Computed values

We ran DFT-r2SCAN on Sr$_2$IrRuFe$_2$Pb$_4$ (space group C222, #21) and found that its net magnetization is 0.60 μ_B/atom.
We ran DFT-PBEsol on Fe$_2$Co$_3$Ge (space group P$\bar{3}$m1, #164) (-3% uniaxial deformation along [0001], cell otherwise fixed) and found that its net magnetization is 1.58 μ_B/atom.
When Sc2TiCu3 (space group Cmmm) (on the lattice of Sc2TiPd3) is calculated with HSE03, the net magnetization is 0.33 μ_B/atom.
When TaNbMn (space group Imma, #74) is calculated with DFT-HSE06 (remark: doubtful: it relaxed to a cell whose proportions differ from the given one's by over 8%), the net magnetization is 0.64 μ_B/atom.
When NaMoCl$_6$ (space group R$\bar{3}$, #148) (uniaxial strain ∥ [0001]: +1%) is calculated with DFT-PBEsol, the net magnetization is 0.12 μ_B/atom.
We ran DFT (LDA) on Ni$_2$Co$_3$ (space group R$\bar{3}$m, #166) and found that its net magnetization is 1.21 μ_B/atom. As measured, Co0.6Ni0.4 (alloy, Fm-3m) has a saturation moment per atom of 1.33 μB.
When NiSnF$_6$ (space group R$\bar{3}$, #148) (P = 5 GPa) is calculated with DFT-r2SCAN, the net magnetization is 0.25 μ_B/atom.
We ran PBEsol+SOC on D022 VPd$_3$ and found that its net magnetization is 0.12 μ_B/atom.